Compound & Space group & Case & Method & Formation enthalpy [eV/atom] \\
\hline
YRh2Si & No. 166 & - & GGA-PBE & -1.02 \\
KTi2H7 & No. 38 & - & r²SCAN & -0.32 \\
Ti2VIr & No. 225 & - & GGA-PBE & -0.55 \\
WIrP & No. 189 & spin polarisation off & r²SCAN & -0.31 \\
Ag2SnTe2 & No. 164 & - & r²SCAN+rVV10 & -0.13 \\
BaPtHg & No. 62 & - & r²SCAN & -0.73 \\
Fe2P-type Pt2Ge & No. 189 & spin polarisation off & GGA-PBE & -0.35 \\
Tl2CN2 (thallium cyanamide) & No. 2 & - & r²SCAN+rVV10 & 0.06 \\